First-principles data

| Compound | Space group | Functional | Formation enthalpy [eV atom⁻¹] |
|---|---|---|---|
| trigonal Li2TiBr6 | P-31m, no. 162 | PET-OMAD-S+D3(BJ) (machine-learned potential) | -1.59 |